First-principles data

formula, system, method, remark, result
"initially bare Si(100), with buckled dimers (p(2×2)), after adding 10.2 Cl per nm²", "one impact of a neutral 35 eV Ar atom, incident along the normal, aimed at a point 0.1 Å from the middle of the widest gap between the top atoms, on a line that passes 0.29 Å from Cl 1.1 Å below the top and 0.60 Å from Si 3.0 Å below the top, slab at 0 K, depths below the host's highest atom, negative above it", r2SCAN molecular dynamics, "one trajectory, not a mean", total kinetic energy of the slab atoms after 301.5 fs 11.68 eV; total kinetic energy of the slab atoms after 343.5 fs 10.26 eV
NH2- and NH-terminated a-Si3N4 (rearranged structure), "one impact of a neutral 25 eV H atom, normally incident, aim offset 0.1 Å from the highest Si atom, line passing H (0.7 Å above the top) at 0.60 Å and N (at the top) at 0.66 Å, slab 0 K, depth origin at the host's highest atom, increasing downward, negative above", r2SCAN molecular dynamics, "one trajectory, not a mean; a learned potential made the glass", total kinetic energy of the slab atoms after 5.9 fs 1.83 eV; total kinetic energy of the slab atoms after 7 fs 1.41 eV; total kinetic energy of the slab atoms after 11.2 fs 1.97 eV; total kinetic energy of the slab atoms after 15.5 fs 2.21 eV; total kinetic energy of the slab atoms after 15.7 fs 2.62 eV; total kinetic energy of the slab atoms after 18.1 fs 3.46 eV
reconstructed F-terminated a-SiO2 surface, "one impact of a neutral 5 eV F atom, normal incidence, impact parameters 0.56 Å to F (1.4 Å deep) and 0.92 Å to Si (2.3 Å deep), slab at 0 K, depth measured from the topmost host atom, positive inward", r2SCAN molecular dynamics, "one trajectory, not a mean; a learned potential made the glass", total kinetic energy of the slab atoms after 1.3 fs 0.00 eV; total kinetic energy of the slab atoms after 10.1 fs 0.01 eV; total kinetic energy of the slab atoms after 19 fs 0.07 eV; total kinetic energy of the slab atoms after 23.7 fs 0.74 eV; total kinetic energy of the slab atoms after 37.5 fs 3.45 eV; total kinetic energy of the slab atoms after 58.8 fs 2.16 eV